First-principles data

At the r2SCAN level, interstitial He at the single Shockley stacking fault (4,2) on (0001) in SiC [P63mc] (6H polytype, Zhdanov numbers counted towards the Si face, charge 0) shows a QB(He) at the energetically lowest site near mid-fault of -0.10 e and a nearest-neighbor distance of He on the lowest site near the fault's middle of 2.011 Å.
According to r2SCAN, He bound to the Ti vacancy in orthorhombic TiSi [Pnma, #62] (He next to 7 Si and 6 Ti) has a q_Bader(He) of -0.10 e and a V_Bader(He) of 5.7 Å3.
According to r²SCAN+rVV10, one He atom in amorphous LaAlO3 (at one cell's lowest site, centred 2.56 Å from the nearest atom of the undisturbed glass, closest contacts He to O 2.62 Å and He to O 2.63 Å, at rest) (remark: a learned potential made the glass) has a Bader effective charge of helium of -0.03 e, a largest single-atom displacement of the glass network of 0.09 Å and a strain energy E_strain of the host glass of 0.01 eV.